According to DD-r²SCANH, Mg2TiO4 (Imma) has an excess of the least direct gap over the band gap by DD-r2SCANH of 0.01 eV.
According to DD-r²SCANH with spin-orbit coupling, Ba(BF4)2 (P422) has an excess of the least direct gap over the band gap by DD-r2SCANH of 0.02 eV.
At the DD-r²SCANH with spin-orbit coupling level, NaLaS2 (R3m) shows an excess of the least direct gap over the band gap by DD-r2SCANH of 0.28 eV.
At the DD-r²SCANH level, LiBO2 (Pca21) shows an excess of the least direct gap over the band gap by DD-r2SCANH of 0.30 eV.
According to DD-r²SCANH with spin-orbit coupling, Cu2MoSe4 (P-42m) has an excess of the least direct gap over the band gap by DD-r2SCANH of 0.47 eV.
According to DD-r²SCANH, Ca2Al2(B2O5)(BO3)2 (C2/c) has an excess of the least direct gap over the band gap by DD-r2SCANH of 0.12 eV.
According to DD-r²SCANH with spin-orbit coupling, zircon-type LuPO4 (I41/amd) has an excess of the least direct gap over the band gap by DD-r2SCANH of 0.00 eV.
At the DD-r²SCANH with spin-orbit coupling level, orthorhombic perovskite NaSbO3 shows an excess of the least direct gap over the band gap by DD-r2SCANH of 0.00 eV.
At the DD-r²SCANH with spin-orbit coupling level, Na2ZnTiO4 (C2221) shows an excess of the least direct gap over the band gap by DD-r2SCANH of 0.15 eV.
According to DD-r²SCANH with spin-orbit coupling, GaNbO4 (P2/c) has an excess of the least direct gap over the band gap by DD-r2SCANH of 0.13 eV.
At the DD-r²SCANH with spin-orbit coupling level, LiSbS2 (Pnma) shows an excess of the least direct gap over the band gap by DD-r2SCANH of 0.00 eV.
According to DD-r²SCANH, KLiBeF4 (P31c) has an excess of the least direct gap over the band gap by DD-r2SCANH of 0.00 eV.